Calculated properties

r²SCAN+rVV10 gives the (10-10) 180° domain wall in wurtzite GaN (zigzag 180° wall with IDB* atomic structure, -3% biaxial strain ⊥ P<sub>s</sub>) a mean Ga bond length inside a domain of 1.915 Å, a mean Ga bond length at the domain wall of 1.906 Å and a mean bond length about Ga atoms at the energy maximum along the wall-migration path of 1.897 Å.